Simulation summary

| Crystal | Space group | Case | Method | RPBE energy relative to the mixture of competing phases [meV/atom] |
|---|---|---|---|---|
| CsAc2CuSe4 | Cmcm | compare: mixture | RPBE against the same mixture | -13 |
| Ca2SbF4 | P-3m1 | compare: mixture | RPBE against the same mixture | 21 |
| MgBe4TeSe4 | P21 | compare: mixture | RPBE against the same mixture | 46 |